We ran HISS on Ir₄V₂Ti₂ScY in C222 ((001) plane strained biaxially by -1.5%) and found that its atomic volume is 17.6 A^3/atom.
When InAlN₂ in P3m1 is calculated with LDA, the reciprocal of the direction-averaged inverse hole effective mass is 0.459 m_e, the arithmetic mean of the Voigt and Reuss shear moduli is 79.47 GPa, the isotropic Young's modulus in the Voigt–Reuss–Hill (VRH) scheme is 205.9 GPa, the C11 is 271.7 GPa and the C12 is 111.3 GPa.